Simulation summary

Q: What does MACE-MPA-0 (machine-learned potential) give for Ga2RhAl3 in Immm, #71?
A: The formation energy is -0.28 eV per atom.

Q: What does rVV10 give for Co3MoTi4 in P4/mmm, #123?
A: The formation energy is -0.33 eV per atom.

Q: What does r2SCAN meta-GGA give for Ag8Cu in I4/mmm, #139?
A: The formation energy is 0.04 eV per atom.

Q: What does r2SCAN meta-GGA give for Zr4N3 in R-3m, #166?
A: The formation energy is -1.71 eV per atom.

Task: estimate the DFT (PBEsol) result for PdSb2 in Pnnm, #58.
Answer: formation energy -0.36 eV per atom

Task: estimate the DFT-LDA result for AlGaIn2Sb4 in P-4m2, #115.
Answer: formation energy -0.09 eV per atom

Q: What does r²SCAN+rVV10+SOC give for Cd6STe5 in P-3m1, #164?
A: The formation energy is -0.43 eV per atom.

Task: estimate the HSE06 hybrid DFT result for AuAgTi in I4mm, #107.
Answer: formation energy -0.22 eV per atom

Q: What does r2SCAN meta-GGA give for SnAlY6 in P4/mmm, #123?
A: The formation energy is -0.33 eV per atom.

Q: What does HSE06 hybrid DFT give for SrMg2ZnGa in I4mm (remark: doubtful: it includes the strain energy of another functional's geometry)?
A: The formation energy is -0.24 eV per atom.

Task: estimate the PET-OMat-S (machine-learned potential) result for La2PtCu in Amm2.
Answer: formation energy -0.69 eV per atom

Task: estimate the DFT (PBEsol) result for In2AlGaSe4 in Cm.
Answer: formation energy -0.54 eV per atom

Task: estimate the r²SCAN+SOC result for Au2ThCs2Se4 in C2/m, #12 (remark: doubtful: it includes the strain energy of another functional's geometry).
Answer: formation energy -1.24 eV per atom

Task: estimate the rev-vdW-DF2 result for RuSi in Immm.
Answer: formation energy -0.54 eV per atom
As measured, RuSi (phase not stated) has a formation enthalpy of -67 kJ/mol (298 K).

Task: estimate the HSE06 hybrid DFT result for Co2BaSb2 in I4/mmm, #139 (remark: doubtful: it relaxed to a cell whose proportions differ from the given one's by over 8%).
Answer: formation energy -0.54 eV per atom

Q: What does AM05 give for HfSi2 in P6222, #180 (remark: doubtful: it includes the strain energy of another functional's geometry)?
A: The formation energy is -0.62 eV per atom.

Q: What does r²SCAN+D3(BJ) give for PtZrHfSe3STe2 in Cm, #8?
A: The formation energy is -1.01 eV per atom.

Q: What does BLYP give for Y2ZrAg3 in P-3m1 (remark: doubtful: it includes the strain energy of another functional's geometry)?
A: The formation energy is -0.20 eV per atom.

Task: estimate the PET-OMat-S (machine-learned potential) result for Co5Mo in P-62m, #189.
Answer: formation energy 0.03 eV per atom

Task: estimate the DFT (PBEsol) result for AgK3O2 in Ibam, #72.
Answer: formation energy -0.95 eV per atom

Q: What does r²SCAN+SOC give for ZnLi2GeTe4 in I-42m, #121?
A: The formation energy is -0.59 eV per atom.

Q: What does MS2 give for V2HgO6 in C2/m, #12 (remark: doubtful: it includes the strain energy of another functional's geometry)?
A: The formation energy is -1.95 eV per atom.

Task: estimate the DFT (PBEsol) result for C3Si2 in Imm2.
Answer: formation energy 0.40 eV per atom

Q: What does r²SCAN+D3(BJ) give for Li2Na2Cs4Te3Se in Fmm2, #42 (remark: doubtful: it includes the strain energy of another functional's geometry)?
A: The formation energy is -1.27 eV per atom.